Calculated properties

With r2SCAN, we obtain for NiRu3Ga4 in Pmmm a nearest-neighbour bond length d(Ru–Ga) of 2.50 angstrom and a nearest-neighbour bond length d(Ni–Ga) of 2.57 angstrom.
With r2SCAN+rVV10, we obtain for As3 La6 P2 Sb1 in C2/m, monoclinic a solar absorptance of an opaque sample of 65 %, a luminous transmittance of a 10 nm thick film of 47 %, a width of the photon-energy range with hyperbolic dispersion of 0.00 eV and a mean imaginary part of the interband dielectric function from 800 to 2500 nm of 9.7.
Calculations on Al4 Au1 Ni1 in P4/mmm, tetragonal with r2SCAN yield an occupation n_3d per Ni atom of 8.9, an EF-referenced center of mass of the occupied Ni 3d partial DOS of -2.43 eV, an occupation n_5d per Au atom of 9.5, an EF-referenced center of mass of the occupied Au 5d partial DOS of -6.04 eV, an occupation n_3p per Al atom of 2.2 and an EF-referenced center of mass of the occupied Al 3p partial DOS of -3.61 eV.
Calculations on I1 K2 N3 in P4/mbm, tetragonal with r2SCAN yield a VB1–VB2 splitting of 0.00 eV.